DFT results

[r2SCAN+rVV10] hydroxylated α-cristobalite SiO₂(101) (single silanols, 4.9 OH/nm²), Si atom (in Cl3H2HfO3Si; bonded to 3 O, and to O of the surface) of the adsorbed product of the step Si-O-H* + HfCl4 → Si-O-HfCl3* + HCl (earlier: SiCl4 binds at O-H and loses Cl as HCl, then H2O replaces the grafted group's Cl with OH, releasing HCl (three times)), 0.61 nm⁻² coverage (remark: the product may have lower forms): d_min(Si–O) = 1.61 Å, largest bonded Si–O distance = 1.63 Å, Si–O bond length to the surface = 1.61 Å, z − z(top heavy atom of the adsorbate-free surface) = 1.1 Å